With PBEsol ΔSCF on r2SCAN+rVV10 geometries, we obtain for a surface Pd atom (bonded to 9 Pd, and to 2 C of the adsorbate; 0.1 Å above the adsorbate-free surface's top heavy atom; one of 2 alike) beside reacted MgCp2 (split into C5H5Mg (on Pd) and C5H5 (on Pd)) on bare Pd(111) (coverage 0.95 per nm²) (remark: its lab check passed, but had no case like this; other products may be lower) a Pd 3d5/2 binding energy (referenced to the Fermi level, calibrated to one measured line) of 335.70 eV and a Pd 3d5/2 BE shift from the substrate signal of 0.61 eV.